compound; space group; functional; result
Bi2SeS2; R-3m, No. 166; r2SCAN+rVV10; "calculated monolayer band gap 1.43 eV; calculated lowest single-layer direct bandgap 1.86 eV; calculated monolayer bandgap with SOC 0.79 eV"
PbBi2Se4; R-3m, No. 166; HSE06; calculated monolayer band gap 1.38 eV
In2S5; C2/c, No. 15; HSE06; calculated monolayer band gap 2.14 eV
C10H18CaCl2N2O4; P2_1/c, No. 14; r2SCAN+rVV10; "calculated monolayer band gap 5.49 eV; calculated lowest single-layer direct bandgap 5.50 eV"
MgMn2I6; C2/m; HSE06; calculated monolayer band gap 3.49 eV
PuS2Br2; C2/m, No. 12; HSE06; calculated monolayer band gap 1.45 eV
Nb3S2; I4/mmm; r2SCAN+rVV10; calculated monolayer band gap 0.00 eV
Cd2IBr3; C2/m; HSE06; calculated monolayer band gap 3.85 eV